DFT results

## AlF adsorbed on Mo(110)
detailed balance with unit sticking on RPBE//rev-vdW-DF2 results
remark: the same calculation in rev-vdW-DF2 missed its lab check on binding energies
log10(k_des/s⁻¹) at 200 °C: -8.2
log10(k_des/s⁻¹) at 300 °C: -4.1
log10(k_des/s⁻¹) at 400 °C: -1.3